r2SCAN+U predicts that Rb2CoO3 in Cmce (at 300 K) has a κL along a in a single 100 nm grain of 1.8 W/m·K, a phonon thermal conductivity in the b direction inside one 100 nm grain of 0.85 W/m·K and a c-axis κph within one 100 nm crystallite of 1.1 W/m·K.

r2SCAN+U gives Mn4Y8Ba5O21 in I4/m, #87 (at 600 K) a κL along a in a single 100 nm grain of 1.4 W/m·K, a phonon thermal conductivity in the b direction inside one 100 nm grain of 1.4 W/m·K and a c-axis κph within one 100 nm crystallite of 1.9 W/m·K.